Computed values

Y2Cu2O5 (yttrium copper oxide) in No. 33 by r2SCAN+U (remark: the magnetic order is undecided) => magnetization M 0.00 μB/atom